Task: estimate the DFT (r2SCAN) result for tin on the gallium site (next to 8 Ga, 2 Mg and 2 Zn) in tetragonal MgZnGa6 (P4/mmm) (1 in 24) (remark: doubtful: the result may have an error that comes from the set-up or the analysis).
Answer: mean distance between the dopant and its 12 nearest neighbours 3.062 Å

Task: estimate the DFT (r2SCAN) result for substitutional bismuth in tetragonal In (I4/mmm) (1 in 32).
Answer: mean distance between the dopant and its 12 nearest neighbours 3.396 Å and ΔV/V (per-atom volumes) 0.842 %

Q: What does DFT (r2SCAN) give for antimony on the tin site (site 1 of 4) in tetragonal SrY2Sn9 (P4/mmm) (1 in 18)?
A: The mean distance between the dopant and its 12 nearest neighbours is 3.431 Å and the ΔV/V (per-atom volumes) is 0.427 %.

Task: estimate the DFT (r2SCAN) result for lutetium on the barium site (site 2 of 2) in six-layer hexagonal BaRuO3 (1 in 6) (remark: doubtful: the result may have an error that comes from the set-up or the analysis).
Answer: mean distance between the dopant and its 12 nearest neighbours 2.754 Å

Task: estimate the DFT (r2SCAN) result for cadmium on the indium site in hexagonal InSn (P-6m2) (1 in 18).
Answer: mean distance between the dopant and its 12 nearest neighbours 3.321 Å and ΔV/V (per-atom volumes) -0.337 %

Q: What does DFT (r2SCAN) give for La substituting for Sr (site 3 of 3) in BaSr7Ti8O24 (Pm-3m) (1 in 7) (remark: doubtful: a reported test of magnetic order or of stability may not show what is said of it)?
A: The mean distance between the dopant and its 12 nearest neighbours is 2.719 Å.

Task: estimate the DFT (r2SCAN) result for silicon on the platinum site in L12 Pt3Al (16.7% Si).
Answer: mean distance between the dopant and its 12 nearest neighbours 2.741 Å and ΔV/V (per-atom volumes) -1.206 %

Q: What does DFT-PBEsol give for scandium on the titanium site in L12 TiCo3 (Pm-3m) (1 in 8)?
A: The mean distance between the dopant and its 12 nearest neighbours is 2.567 Å.

Task: estimate the DFT-PBEsol result for Gd substituting for Sr in cubic SrTiO3 (Pm-3m) (1 in 8) (remark: doubtful: the cell's symmetry or starting geometry may have kept it from a lower structure).
Answer: mean distance between the dopant and its 12 nearest neighbours 2.683 Å and ΔV/V (per-atom volumes) -0.398 %

Task: estimate the DFT (r2SCAN) result for gold on the copper site in L12 PdCu3 (8.33% Au).
Answer: mean distance between the dopant and its 12 nearest neighbours 2.672 Å and ΔV/V (per-atom volumes) 3.268 %

Task: estimate the DFT (r2SCAN) result for hafnium on the gold site in cubic Au3Cu (Pm-3m) (16.7% Hf).
Answer: mean distance between the dopant and its 12 nearest neighbours 2.866 Å